Calculated properties

fluorite-type CoSi2, Sb replacing Co (Sb_Co), substituted fraction x = 1/8; OFR2 (remark: doubtful: it includes the strain energy of another functional's geometry); energy of substitution: 4.35 eV
VNiSi [Pnma], (010) surface, 5.3 Å film; r2SCAN meta-GGA (remark: doubtful); surface energy: 2.53 J m⁻²